Calculated properties

Formula; Space group; Case; Theory; Remark; Result
SrCaBi₂F₁₀; C2; -; LDA; doubtful: it includes the strain energy of another functional's geometry; mixing enthalpy with respect to C2/c SrBiF₅ and C2/c CaBiF₅ 2.067 meV atom⁻¹
TaNbAs₂; Imm2; -; r²SCAN; -; "cell length a 3.443 Å; b-axis lattice constant 3.456 Å; cell length c 11.75 Å; density ρ 10.06 g/cm3; average nearest-neighbor distance 2.617 Å"
Pd₈NiPt; Cmmm; -; optB86b-vdW+SOC; doubtful: it includes the strain energy of another functional's geometry; mixing enthalpy with respect to I4/mmm Pd₄Ni and I4/mmm Pd₄Pt -0.454 meV atom⁻¹
Sr₂Si₂AsP₃; C2; -; PBEsol; doubtful; static dielectric constant κ 17.5
Y₄AsS₃; I4/mmm; in the unit cell of Y₄SbS₃; HSE12s; -; electronic density of states near the Fermi level (within about 0.2 eV) 0.371 states/eV per atom
Nb4Co3Ir; I4/mmm; -4.5% uniaxial strain along [110]; r2SCAN+SOC; -; theoretical energy gap 0.00 eV
CsRbH₂Br₄; I422; -; WC; doubtful; orientationally averaged effective hole mass (harmonic average) 1.157 m0
ScZrInGa; P4mm; -; AM05+SOC; doubtful: it includes the strain energy of another functional's geometry; formation energy per atom -0.52 eV/atom